DFT results

Calculations on a regular C-C bond plus F near the SiO2-on-4H-SiC interface, polar faces, model 4 (1.1 Å inside 4H-SiC from interface 1, SiO2/4H-SiC on the (0001) Si face) with DFT (r2SCAN) (remark: one site in one model; the passivant doesn't stay bonded at the defect; its depth differs with its charge; not checked against measurements) yield a binding energy (positive if bound) relative to a free F atom (charge -1 before and after) of 5.26 eV, a binding energy (positive if bound) relative to a free F atom (Fermi level at mid-gap of 4H-SiC) of 2.81 eV and a binding energy (positive if bound) relative to a free F atom (Fermi level at the CBM of 4H-SiC) of 4.11 eV.

Calculations on N on O's site with added F near the interface of amorphous HfO2 on amorphous In2O3 (0.6 Å into the amorphous In2O3 from interface 1) with HISS (remark: one site in one model; includes a wider rearrangement of the stack; not checked against measurements) yield a binding energy (positive if bound) relative to a free F atom (charge +2 before and after) of 3.55 eV.

Calculations on the Ge dangling bond backed by Si_2Ge, with added F, in the interface region of SiO2 on a strain-relaxed Si0.5Ge0.5(001) substrate (distance from interface 1 into the Si0.5Ge0.5: 0.9 Å) with HISS (remark: one site in one model; the site was built around H, so may be tight; a lower structure may be missing; the passivant doesn't stay bonded at the defect; the defect moves or rebonds away from this site; not checked against measurements) yield a binding energy (positive if bound) relative to a free F atom (charge -1 before and after) of 3.70 eV.

Calculations on an N DB (two Si backbonds) + F near the Si3N4/Si(001) interface (d_int = 4.4 Å (in a-Si3N4, from interface #1)) with DFT (r2SCAN) (remark: one site in one model; the site was built around H, so may be tight; a lower structure may be missing; not checked against measurements) yield a binding energy (positive if bound) relative to a free F atom (Fermi level at the VBM of Si) of 2.04 eV, a binding energy (positive if bound) relative to a free F atom (Fermi level at mid-gap of Si) of 1.66 eV and a binding energy (positive if bound) relative to a free F atom (Fermi level at the CBM of Si) of 1.28 eV.

Calculations on (N_O + F) near the a-SiO2/a-InGaZnO4 interface (model 2) (d_int = 3.5 Å (in a-InGaZnO4, from interface #1)) with DFT (r2SCAN) (remark: one site in one model; includes a wider rearrangement of the stack; an unsure charge correction; not checked against measurements) yield a binding energy (positive if bound) relative to a free F atom (charge +5 before and after) of 1.48 eV, a binding energy (positive if bound) relative to a free F atom (charge +4 before and after) of 4.49 eV, a binding energy (positive if bound) relative to a free F atom (charge +3 before and after) of 4.70 eV, a binding energy (positive if bound) relative to a free F atom (Fermi level at the VBM of amorphous InGaZnO4) of 2.86 eV and a binding energy (positive if bound) relative to a free F atom (Fermi level at mid-gap of amorphous InGaZnO4) of 3.61 eV.